Simulation summary

Formula & Symmetry & Case & Functional & Remark & Result \\
\hline
Ag2InGaSe4 & I-4 & (100) surface, 9.0 Å film & PBE+D3 & - & conduction band minimum below the vacuum level 4.85 eV \\
tetragonal BaCaGe$_2$O$_6$ & P4/mmm & - & GGA-PBEsol & - & mean atomic volume 11.3 Å³ per atom \\
monoclinic Ge$_3$Si$_3$N$_8$ & Pm & neutral Ge vacancy (site 1 of 3), cell size N$_{atoms}$ = 28 & GGA-PBEsol & doubtful & M$_{tot}$ per cell 4 μB \\
(110) γ-CuCl surface & - & 11.5-Å-thick slab & SCAN & doubtful: the cells may differ in a second way, such as a distortion that only some of them made, so their differences needn't come from the stated change & conduction band minimum below the vacuum level 3.77 eV \\
(11$\bar{2}$0) rhombohedral BiSb surface & R3m & 9.0-Å-thick slab & GGA-PBE & - & average nearest-neighbor distance ⟨d$_{NN}$⟩ 3.012 Å; vertical distance between the film's topmost and bottommost nuclei 7.114 Å; shortest interatomic distance 3.005 Å \\
cubic CsK$_3$Cl$_4$ & Im$\bar{3}$m & - & GGA-PBE & - & average high-frequency dielectric constant 2.599; static refractive index n(0) averaged over directions 1.612; Δn (n$_e$ − n$_o$) 0.000 \\
(001) tetragonal AlSc$_2$N$_3$ surface & I4/mmm & 13.1-Å-thick slab & GGA-PBEsol & doubtful: it includes the strain energy of another functional's geometry & specific surface energy 1.18 J/m² \\
trigonal Ge$_2$SeTe & P3m1 & substitutional Bi on the Ge site (site 6 of 6), 1/18 substitution & r2SCAN meta-GGA & - & calculated widest band gap in the vicinity of the Fermi level 0.480 eV; calculated energy gap between occupied and unoccupied states 0.000 eV \\